## KLiNb2S6 [R3]
DD-r2SCANH results
theoretical E_gap: 2.04 eV

## Fe8Co4GaGe3 [P-43m]
HSE06 results
net spin moment: 1.78 μB per atom

## BaFeRhO6 [P312], at 3 GPa
PBEsol+SOC results
remark: doubtful
theoretical E_gap: 0.00 eV

## MgZnSSe [Pm], under biaxial strain of -0.8% in the (001) plane
PBEsol results
cell parameter a: 5.620 Å
unit cell dimension b: 3.948 Å
lattice constant c: 8.029 Å
density ρ: 3.742 g/cm3
avg. NN distance rNN: 2.388 Å
minimum distance from Mg to its nearest neighbors: 2.427 Å

## InSbSeTe2 [R-3m], R-3m ordering, 0% unlike pairs
SOGGA11 results
remark: doubtful: it includes the strain energy of another functional's geometry
energy difference ΔE with respect to the R-3m arrangement having 33% dissimilar-atom pairs: 14.10 meV atom⁻¹

## YBiO2Se [Cmcm], +2.4% biaxial strain parallel to (100), zero out-of-plane strain
M06-SX results
theoretical E_gap: 2.33 eV

## C10H10Cl4N2Pt [C2/m], external pressure of 3 GPa
DD-PBE0 results
theoretical minimum direct band gap: 2.931 eV

## GeSc2S2Te2 [Pmm2], external pressure of 0.5 GPa
r2SCAN results
cell parameter a: 5.586 Å
unit cell dimension b: 5.677 Å
lattice constant c: 11.08 Å
density ρ: 4.555 g/cm3
avg. NN distance rNN: 2.578 Å
mean radius of the first coordination shell around the scandium site: 2.786 Å

## C14H8Te2 [P21/c]
HLE17 results
electron band mass: 2.24 m0

## Fe2In3 [P-3m1], +2% biaxial strain in the (0001) plane, other dimensions held
PBEsol results
theoretical E_gap: 0.00 eV

## C7H6Cl4N2O2 [Cc], external pressure of 8 GPa
HSE06+D3 results
theoretical E_gap: 3.75 eV

## SnSb2O6 [P-31m]
PBE0@PBE results
theoretical E_gap: 2.60 eV

## Y3Fe2Au [P4/mmm]
PET-OMat-S (machine-learned potential) results
formation energy: -0.17 eV per atom

## C6Cl3F3 [C2/c]
LDA results
theoretical E_gap: 3.22 eV

## Ti6GaSi [P-6m2]
WC results
N(E) within ~0.2 eV of EF: 0.760 states/eV per atom

## TiW2Al2 [P4/mbm]
optB88-vdW results
theoretical E_gap: 0.00 eV

## manganese aluminum (MnAl) [P4/mmm], uniaxially strained by +1.5% along [110]
PBEsol+DMFT results
theoretical E_gap: 0.00 eV

## Al3Ga4P6As [R3m]
MACE-MPA-0 (machine-learned potential) results
modulus of rigidity (Hill average): 42.43 GPa
Hill Young's modulus EH: 109.2 GPa
elastic constant C11: 151.8 GPa
elastic constant C12: 58.91 GPa
elastic constant C13: 47.41 GPa
elastic constant C33: 159.1 GPa

## CoPd4 [I4/mmm], parallel magnetic moments
PBEsol results
atomic volume: 13.8 Å³/atom

## CuCNS [P63mc]
HSE06+BSE results
50th-percentile optical transition energy: 5.391 eV

## Sc3CuAu [P2/m]
LDA results
N(E) within ~0.2 eV of EF: 1.157 states/eV per atom

## Li9Mg2CdO3 [P-3m1]
OFR2 results
remark: doubtful: it includes the strain energy of another functional's geometry
formation energy: -0.81 eV per atom

## Be2SnGePAs3 [P1]
r2SCAN results
atomic volume: 20.4 Å³/atom

## In4N2PAs [Pmm2], at 3 GPa
r2SCAN results
cell parameter a: 3.857 Å
unit cell dimension b: 7.730 Å
lattice constant c: 5.405 Å
density ρ: 6.112 g/cm3
avg. NN distance rNN: 2.294 Å
minimum distance from N to its nearest neighbors: 2.223 Å

## L12 Fe3Pt [Pm-3m], [110] axis strained by +4.5%, remaining dimensions unchanged
PBEsol+DMFT results
largest screened d-shell local moment in the paramagnetic phase: 2.491 μ_B
maximum instantaneous local moment of a d shell: 2.759 μ_B

## Zn2MoO4 [C2/c]
r2SCAN results
remark: doubtful
electron band mass: 0.54 m0

## Ta2Se3 [P21/m], under biaxial strain of +1.5% in the (001) plane
r2SCAN results
maximum distance from Se to its first-shell neighbors: 3.185 Å
out-of-plane strain ε⊥ for the (001) orientation: -0.873 %

## MnFeNi6 [P4/mmm]
MEAM (force field) results
incompressibility: 181 GPa

## MnFeSi2 [P4/mmm]
r2SCAN results
atomic volume: 10.3 Å³/atom

## Mn2Fe3AlS8 [R-3m]
HSE06 results
formation energy: -0.88 eV per atom

## Sc3YN2 [P63/mmc], under biaxial strain of -1.2% in the (0001) plane
PBEsol results
atomic volume: 16.0 Å³/atom

## chromium (Cr) [Im-3m], +1% biaxial strain parallel to (001), zero out-of-plane strain
r2SCAN results
N(E) within ~0.2 eV of EF: 0.632 states/eV per atom
average Fermi velocity: 5.521 10⁵ m/s
mean biaxial stress (tension positive): 6.611 GPa